Within optB86b-vdW, monoclinic SnGa2Al2As2Se [C2] (remark: doubtful: it includes the strain energy of another functional's geometry) is found to have an energy of mixing from Ga4SnAs2Se and Al4SnAs2Se in the I-42m structure of -0.923 meV/atom.